DFT results

crystal; symmetry; case; functional; shift of the outer Sb atoms toward the vacuum, relative to the slab midplane [Å]
BeGeSb2; I-42d; (110) surface, ending in Sb over BeGe; r²SCAN+rVV10; 0.11